First-principles data

When RbLiNb2S6 [R32] is calculated with MACE-MPA-0 (machine-learned potential) (remark: without LO-TO splitting), the top optical phonon is 390 cm-1. When RbYV2O6 [P4/mmm] is calculated with HSE06, the largest spin moment on one atom is 0.889 μB. We ran PBEsol on D022 tantalum trialuminide [I4/mmm, tetragonal] (under 16 GPa pressure) and found that its resistivity times mean free path, ρλ (along c) is 44.60 10⁻¹⁶ Ω m². We ran PBEsol on NaBiS2 [P-6m2] and found that its energy of formation is -0.44 eV/atom.